Computed values

According to r2SCAN, P_{S} in orthorhombic Rb₂CoS₂ (Ibam) (12.5% P substitution) (remark: not the ground state) has a D(E) averaged from about 0.4 eV below to about 0.4 eV above E_F of 0.144 states/eV per atom, a spin polarization around the Fermi energy of -36.30 %, a cell spin magnetic moment of 13 μ_B and a maximum spin magnetic moment on a single atom of 2.495 μ_B.

According to MACE-MPA-0 (machine-learned potential), Ti8Ir2Ga (C2/m) has an E_form of -0.47 eV per atom.